Calculated properties

r²SCAN+D4 gives Au$_2$BiCsK$_3$Sb (Pm) (remark: doubtful) a static dielectric constant κ of 12.
r2SCAN predicts that AgAlS$_2$Se$_2$Zn$_2$ (Fmm2) has an atomic volume of 22 Å3/atom.